DFT results

| crystal | space group | case | lab value | method | calculated band gap [eV] |
|---|---|---|---|---|---|
| Rh<sub>2</sub>O<sub>3</sub> | R-3c | +0.8% biaxial strain parallel to (0001) | unstrained Rh2O3 (corundum, R-3c): optical gap 1.22 eV (298 K, indirect, reflectance) | HSE06@PBE | 1.9 |